W_Al in 2H-AlN (minimum-energy configuration at every charge state) was studied in HSE06 (remark: not checked against measurements), where its change in formation energy at a hydrostatic volume change of -1.5% (charge +2, Fermi level at the valence band top) equals 110 meV, its change in formation energy at a hydrostatic volume change of +1.5% (charge +2, Fermi level at the valence band top) equals -106 meV, its change in formation energy at -2% biaxial strain in the (001) plane (charge +2, Fermi level at the valence band top) equals -6 meV, its change in formation energy at +2% biaxial strain in the (001) plane (charge +2, Fermi level at the valence band top) equals 8 meV, its change in formation energy at -1% strain under uniaxial stress along [100] in the most favourable orientation (charge +2, Fermi level at the valence band top) equals -21 meV and its change in formation energy at +1% strain under uniaxial stress along [100] in the most favourable orientation (charge +2, Fermi level at the valence band top) equals -9 meV.

S_Co in fluorite-type CoSi₂ was studied in PBEsol (remark: not checked against measurements), where its change in formation energy at a hydrostatic volume change of -1.5% equals 160 meV, its change in formation energy at a hydrostatic volume change of +1.5% equals -161 meV, its change in formation energy at -2% biaxial strain in the (001) plane equals 207 meV, its change in formation energy at +2% biaxial strain in the (001) plane equals -150 meV, its change in formation energy at -1% strain under uniaxial stress along [100] equals 28 meV and its change in formation energy at +1% strain under uniaxial stress along [100] equals -23 meV.

Al_Ti in anatase (O₂Ti) (minimum-energy configuration at every charge state) was studied in HSE06 (remark: not checked against measurements), where its change in formation energy at a hydrostatic volume change of -1.5% (charge -1, Fermi level at the valence band top) equals -69 meV, its change in formation energy at -2% biaxial strain in the (001) plane (charge -1, Fermi level at the valence band top) equals 30 meV and its change in formation energy at -1% strain under uniaxial stress along [100] (charge -1, Fermi level at the valence band top) equals 9 meV.

Within HSE06, Si on Zr's site next to a vacancy of O in monoclinic ZrO2 in P21/c (in its lowest form at each charge) (remark: the supercell may bias an open shell's anisotropy; not checked against measurements) is found to have a change in formation energy at a hydrostatic volume change of -1.5% (charge -1, Fermi level at the valence band top) of 60 meV, a change in formation energy at a hydrostatic volume change of +1.5% (charge -1, Fermi level at the valence band top) of -44 meV, a change in formation energy at -2% biaxial strain in the (001) plane (charge -1, Fermi level at the valence band top) of 77 meV, a change in formation energy at +2% biaxial strain in the (001) plane (charge -1, Fermi level at the valence band top) of -162 meV, a change in formation energy at -1% strain under uniaxial stress along [100] (charge -1, Fermi level at the valence band top) of 78 meV and a change in formation energy at +1% strain under uniaxial stress along [100] (charge -1, Fermi level at the valence band top) of -80 meV.

Within HSE06, Fᵢ–Sn_Ga in monoclinic GaInO₄Zn in P2/m, #10 (ordered cation arrangement, most stable geometry at each charge q) (remark: not checked against measurements) is found to have a change in formation energy at a hydrostatic volume change of -1.5% (charge 0) of 230 meV, a change in formation energy at a hydrostatic volume change of +1.5% (charge 0) of -228 meV, a change in formation energy at -2% biaxial strain in the (001) plane (charge 0) of 384 meV, a change in formation energy at +2% biaxial strain in the (001) plane (charge 0) of -365 meV, a change in formation energy at -1% strain under uniaxial stress along [100] (charge 0) of 58 meV and a change in formation energy at +1% strain under uniaxial stress along [100] (charge 0) of -56 meV.

B_Mg in B1 MgO (minimum-energy configuration at every charge state) was studied in HSE06 (remark: the supercell may bias an open shell's anisotropy; not checked against measurements), where its change in formation energy at a hydrostatic volume change of -1.5% (charge 0) equals 38 meV, its change in formation energy at a hydrostatic volume change of +1.5% (charge 0) equals -43 meV, its change in formation energy at -2% biaxial strain in the (001) plane in the most favourable orientation (charge 0) equals 43 meV, its change in formation energy at +2% biaxial strain in the (001) plane in the most favourable orientation (charge 0) equals -107 meV, its change in formation energy at -1% strain under uniaxial stress along [110] in the most favourable orientation (charge 0) equals -18 meV and its change in formation energy at +1% strain under uniaxial stress along [110] in the most favourable orientation (charge 0) equals -52 meV.

B_Si in β-N₄Si₃ (minimum-energy configuration at every charge state) was studied in HSE06 (remark: not checked against measurements), where its change in formation energy at a hydrostatic volume change of -1.5% (charge -1, Fermi level at the valence band top) equals -175 meV, its change in formation energy at a hydrostatic volume change of +1.5% (charge -1, Fermi level at the valence band top) equals 167 meV, its change in formation energy at -2% biaxial strain in the (001) plane (charge -1, Fermi level at the valence band top) equals -399 meV, its change in formation energy at +2% biaxial strain in the (001) plane (charge -1, Fermi level at the valence band top) equals 341 meV, its change in formation energy at -1% strain under uniaxial stress along [100] in the most favourable orientation (charge -1, Fermi level at the valence band top) equals -62 meV and its change in formation energy at +1% strain under uniaxial stress along [100] in the most favourable orientation (charge -1, Fermi level at the valence band top) equals 48 meV.

Fe_Ti in C54 Si₂Ti in Fddd, #70 was studied in PBEsol (remark: not checked against measurements), where its change in formation energy at a hydrostatic volume change of -1.5% equals -122 meV, its change in formation energy at a hydrostatic volume change of +1.5% equals 116 meV, its change in formation energy at -2% biaxial strain in the (001) plane equals -322 meV, its change in formation energy at +2% biaxial strain in the (001) plane equals 227 meV, its change in formation energy at -1% strain under uniaxial stress along [100] equals -72 meV and its change in formation energy at +1% strain under uniaxial stress along [100] equals 62 meV.

S on Fe's site in bcc Fe in Im-3m was studied in RPBE (remark: this method missed its lab check), where its change in formation energy at a hydrostatic volume change of -1.5% equals 42 meV, its change in formation energy at a hydrostatic volume change of +1.5% equals -59 meV, its change in formation energy at -2% biaxial strain in the (110) plane equals 46 meV, its change in formation energy at +2% biaxial strain in the (110) plane equals -105 meV, its change in formation energy at -1% strain under uniaxial stress along [100] equals 8 meV and its change in formation energy at +1% strain under uniaxial stress along [100] equals -12 meV.

P_Si–F_C in 4H-CSi (minimum-energy configuration at every charge state) was studied in HSE06 (remark: not checked against measurements), where its change in formation energy at a hydrostatic volume change of -1.5% (charge +1, Fermi level at the valence band top) equals 121 meV, its change in formation energy at a hydrostatic volume change of +1.5% (charge +1, Fermi level at the valence band top) equals -122 meV, its change in formation energy at +2% biaxial strain in the (001) plane (charge +1, Fermi level at the valence band top) equals -349 meV, its change in formation energy at -1% strain under uniaxial stress along [100] in the most favourable orientation (charge +1, Fermi level at the valence band top) equals 103 meV and its change in formation energy at +1% strain under uniaxial stress along [100] in the most favourable orientation (charge +1, Fermi level at the valence band top) equals -72 meV.

Within HSE06, Ni_Si in c-Si (minimum-energy configuration at every charge state) is found to have a change in formation energy at a hydrostatic volume change of -1.5% (charge +1, Fermi level at the valence band top) of -64 meV, a change in formation energy at a hydrostatic volume change of +1.5% (charge +1, Fermi level at the valence band top) of 58 meV and a change in formation energy at +1% strain under uniaxial stress along [110] in the most favourable orientation (charge +1, Fermi level at the valence band top) of -4 meV.

Mg_Co in B20 CoSi was studied in PBEsol (remark: not checked against measurements), where its change in formation energy at a hydrostatic volume change of -1.5% equals 191 meV, its change in formation energy at a hydrostatic volume change of +1.5% equals -188 meV, its change in formation energy at -2% biaxial strain in the (001) plane equals 326 meV, its change in formation energy at +2% biaxial strain in the (001) plane equals -287 meV, its change in formation energy at -1% strain under uniaxial stress along [100] equals 57 meV and its change in formation energy at +1% strain under uniaxial stress along [100] equals -53 meV.

Within PBEsol, Al_Si in fluorite-type NiSi₂ (remark: not checked against measurements) is found to have a change in formation energy at a hydrostatic volume change of -1.5% of 5 meV, a change in formation energy at a hydrostatic volume change of +1.5% of -6 meV, a change in formation energy at -2% biaxial strain in the (001) plane of 22 meV, a change in formation energy at +2% biaxial strain in the (001) plane of 22 meV, a change in formation energy at -1% strain under uniaxial stress along [100] of 4 meV and a change in formation energy at +1% strain under uniaxial stress along [100] of 2 meV.

Within HSE06, N_O–Mg_Hf in baddeleyite-type HfO₂ (minimum-energy configuration at every charge state) (remark: the supercell may bias an open shell's anisotropy; not checked against measurements) is found to have a change in formation energy at a hydrostatic volume change of -1.5% (charge 0) of 24 meV, a change in formation energy at a hydrostatic volume change of +1.5% (charge 0) of -5 meV, a change in formation energy at -2% biaxial strain in the (001) plane (charge 0) of -19 meV, a change in formation energy at +2% biaxial strain in the (001) plane (charge 0) of -60 meV, a change in formation energy at -1% strain under uniaxial stress along [100] (charge 0) of 39 meV and a change in formation energy at +1% strain under uniaxial stress along [100] (charge 0) of -37 meV.

Within HSE06, N_O–As_Si in α-quartz O₂Si (minimum-energy configuration at every charge state) (remark: the supercell may bias an open shell's anisotropy; not checked against measurements) is found to have a change in formation energy at a hydrostatic volume change of -1.5% (charge +1, Fermi level at the valence band top) of -17 meV, a change in formation energy at a hydrostatic volume change of +1.5% (charge +1, Fermi level at the valence band top) of 23 meV, a change in formation energy at -2% biaxial strain in the (001) plane (charge +1, Fermi level at the valence band top) of -53 meV, a change in formation energy at +2% biaxial strain in the (001) plane (charge +1, Fermi level at the valence band top) of 82 meV, a change in formation energy at -1% strain under uniaxial stress along [100] in the most favourable orientation (charge +1, Fermi level at the valence band top) of -26 meV and a change in formation energy at +1% strain under uniaxial stress along [100] in the most favourable orientation (charge +1, Fermi level at the valence band top) of 19 meV.

Vac_O–Ga_Hf in monoclinic ordered Hf₀.₅Zr₀.₅O₂ in Pc, #7 (chemically ordered alloy, most stable configuration at every charge state) was studied in HSE06 (remark: the supercell may bias an open shell's anisotropy; not checked against measurements), where its change in formation energy at a hydrostatic volume change of -1.5% (charge +2, Fermi level at the valence band top) equals -62 meV, its change in formation energy at a hydrostatic volume change of +1.5% (charge +2, Fermi level at the valence band top) equals 31 meV, its change in formation energy at -2% biaxial strain in the (001) plane (charge +2, Fermi level at the valence band top) equals -249 meV, its change in formation energy at +2% biaxial strain in the (001) plane (charge +2, Fermi level at the valence band top) equals 67 meV, its change in formation energy at -1% strain under uniaxial stress along [100] (charge +2, Fermi level at the valence band top) equals -4 meV and its change in formation energy at +1% strain under uniaxial stress along [100] (charge +2, Fermi level at the valence band top) equals -13 meV.